Crystal  Space group  Theory  E_mix (ref. Cd4S2SeTe and Zn4S2SeTe, both Pm) [meV atom⁻¹]
Cd5Zn3S4Se2Te2  No. 8  DFT-PBEsol  7.388